Computed values

With r2SCAN+rVV10, we obtain for the etch step (*Ge)(*GeF)GeF2 + HF(g) → (*Ge)GeF3 + *GeHF (HF breaking the Ge-Ge chain bond; once the site has reacted with 1 F2) on Ge(110), with one F on each top Ge atom (1.36 nm² cell) a length of the new Ge-F bond in the product of 1.73 Å and a length of the new Ge-H bond in the product of 1.52 Å.